DFT results

formula  case  functional  remark  result
amorphous Si3N4 with 4.3 NH2 and 4.3 NH per nm²  reaction N-H* + Ru(C6H6)(chd) → N-Ru(C6H6)(chd·H)* (Ru(C6H6)(chd) = (benzene)(1,3-cyclohexadiene)ruthenium), 1.16 nm² cell, gas at 10 Pa  transition-state theory on optB88-vdW//r²SCAN+rVV10  r2SCAN+rVV10 missed its lab check on sticking probabilities; a lower path may exist; its edge-sharing tetrahedra may be unusually reactive; one patch of a glass that a learned potential made; other bonds change too; the product can fall back, so it assumes a further step that takes 1 s; the slab has a lower form  log10(r$_{net}$ / s⁻¹) per site at 150 °C, competing reactions neglected -12.9; log10(r$_{net}$ / s⁻¹) per site at 250 °C, competing reactions neglected -13.4; log10(r$_{net}$ / s⁻¹) per site at 350 °C, competing reactions neglected -13.7; log10(r$_{net}$ / s⁻¹) per site at 450 °C, competing reactions neglected -13.9
a-HfO$_{2}$ (6.7 OH/nm²)  reaction O-H* + HfCp2Me2 → O-Hf(C5H5)Me2* + CpH (HfCp2Me2 = bis(cyclopentadienyl)dimethylhafnium) at a full inhibitor layer of aniline (bound by aniline + OH* → C6H6N* + H2O; 4.2 per nm²), less one molecule per cell,, 1.19 nm² cell, gas at 10 Pa  transition-state theory on HSE06-D3(BJ)//r²SCAN+rVV10  not checked against measurements; a surface atom is drawn up, over an unknown barrier; an unconfirmed saddle; one patch of a glass that a learned potential made; with estimated vibrations  log10(r$_{net}$ / s⁻¹) per site at 150 °C, competing reactions neglected -27.0; log10(r$_{net}$ / s⁻¹) per site at 250 °C, competing reactions neglected -22.3; log10(r$_{net}$ / s⁻¹) per site at 350 °C, competing reactions neglected -19.1
amorphous Al2O3 with 7.2 OH per nm²  reaction O-[C3H9Si]* + MoO2Cl2 → O-MoO2Cl* + [C3H9Si]Cl at a full inhibitor layer of chlorotrimethylsilane (bound by SiMe3Cl + H* → SiC3H9* + HCl; 2.7 per nm²), less one molecule per cell,, 1.11 nm² cell, gas at 10 Pa  transition-state theory on rev-vdW-DF2//r²SCAN+rVV10  not checked against measurements; one patch of a glass that a learned potential made; the slab has a lower form; with estimated vibrations  log10(r$_{net}$ / s⁻¹) per site at 250 °C, competing reactions neglected -5.5; log10(r$_{net}$ / s⁻¹) per site at 400 °C, competing reactions neglected -4.7; log10(r$_{net}$ / s⁻¹) per site at 550 °C, competing reactions neglected -4.1
a-SiO$_{2}$ (4.1 OH/nm²)  reaction O-H* + HfCp2Me2 → O-Hf(C5H5)2Me* + CH4 (HfCp2Me2 = bis(cyclopentadienyl)dimethylhafnium), 1.45 nm² cell, gas at 10 Pa  transition-state theory on HSE06-D3(BJ)//r²SCAN+rVV10  r2SCAN+rVV10 missed its lab check on sticking probabilities; a lower path may exist; one patch of a glass that a learned potential made; the slab has a lower form  log10(r$_{net}$ / s⁻¹) per site at 150 °C, competing reactions neglected 4.1; log10(r$_{net}$ / s⁻¹) per site at 250 °C, competing reactions neglected 4.1; log10(r$_{net}$ / s⁻¹) per site at 350 °C, competing reactions neglected 4.0; log10(r$_{net}$ / s⁻¹) per site at 450 °C, competing reactions neglected 3.7
clean ruthenium (0001) surface  reaction [C4H10O3P]H* + HfCl4 → [C4H10O3P]HfCl3* + HCl at a full inhibitor layer of butylphosphonic acid (bound by BuPO3H2 → PC4H10O3* + ½ H2; 5.7 per nm²), less one molecule per cell,, 1.57 nm² cell, gas at 10 Pa  transition-state theory on r²SCAN+rVV10  not checked against measurements; from a constrained structure, not a true saddle; the reference layer relaxed to a lower form; the top may be a constrained point on the way into the layer; with estimated vibrations  log10(r$_{net}$ / s⁻¹) per site at 150 °C, competing reactions neglected -12.7; log10(r$_{net}$ / s⁻¹) per site at 250 °C, competing reactions neglected -10.2; log10(r$_{net}$ / s⁻¹) per site at 350 °C, competing reactions neglected -8.5
clean copper (111) surface  reaction HfCp(NMe2)3 → Hf(C5H5)(NMe2)2* + NMe2* (HfCp(NMe2)3 = (cyclopentadienyl)tris(dimethylamido)hafnium) at a full inhibitor layer of 1-hexyne (bound by BuCCH → C6H9* + ½ H2; 6.1 per nm²), less one molecule per cell,, 1.48 nm² cell, gas at 10 Pa  transition-state theory on optB88-vdW//r²SCAN+rVV10  not checked against measurements; a surface atom is drawn up, over an unknown barrier; from a constrained structure, not a true saddle; the final products' energy is unknown; with estimated vibrations  log10(r$_{net}$ / s⁻¹) per site at 150 °C, competing reactions neglected -48.0; log10(r$_{net}$ / s⁻¹) per site at 250 °C, competing reactions neglected -39.9; log10(r$_{net}$ / s⁻¹) per site at 350 °C, competing reactions neglected -34.4
clean tungsten (110) surface  reaction Hf(NEtMe)4 → C12H31HfN4* + H* (by C-H scission; Hf(NEtMe)4 = tetrakis(ethylmethylamido)hafnium) at a full inhibitor layer of acetylacetone (enol) (bound by Hacac → C5H7O2* + ½ H2; 2.7 per nm²), 1.48 nm² cell, gas at 10 Pa  transition-state theory on optB88-vdW//r²SCAN+rVV10  not checked against measurements; a product has no bond to the surface, and might desorb; assumes that the H is carried off; with estimated vibrations  log10(r$_{net}$ / s⁻¹) per site at 150 °C, competing reactions neglected -19.1; log10(r$_{net}$ / s⁻¹) per site at 250 °C, competing reactions neglected -16.9; log10(r$_{net}$ / s⁻¹) per site at 350 °C, competing reactions neglected -15.3
OH-covered Cu$_{2}$O(100) (5.6 bridging OH per nm²), a model for native Cu oxide  reaction HfCl4 → HfCl3* + Cl* at a full inhibitor layer of (dimethylamino)trimethylsilane (bound by SiMe3(NMe2) + H* → SiC3H9* + C2H7N; 2.8 per nm²), less one molecule per cell,, 1.43 nm² cell, gas at 10 Pa  transition-state theory on optB88-vdW//r²SCAN+rVV10  not checked against measurements; from a constrained structure, not a true saddle; the product can fall back, so it assumes a further step that takes 1 s; with estimated vibrations  log10(r$_{net}$ / s⁻¹) per site at 150 °C, competing reactions neglected 2.1; log10(r$_{net}$ / s⁻¹) per site at 250 °C, competing reactions neglected 2.0; log10(r$_{net}$ / s⁻¹) per site at 350 °C, competing reactions neglected 0.9
bare TiN(100) surface  reaction ethanedithiol → C2H5S2* + H* (by S-H scission, on the surface's metal atoms; ethanedithiol = 1,2-ethanedithiol), 1.16 nm² cell, gas at 10 Pa  transition-state theory on rev-vdW-DF2//r²SCAN+rVV10  this method missed its lab check on sticking probabilities; a structure isn't fully relaxed; assumes that the H is carried off; its electronic state is in doubt; with estimated vibrations  log10(r$_{net}$ / s⁻¹) per site at 150 °C, competing reactions neglected 4.3; log10(r$_{net}$ / s⁻¹) per site at 250 °C, competing reactions neglected 3.8; log10(r$_{net}$ / s⁻¹) per site at 350 °C, competing reactions neglected 3.2; log10(r$_{net}$ / s⁻¹) per site at 450 °C, competing reactions neglected 2.7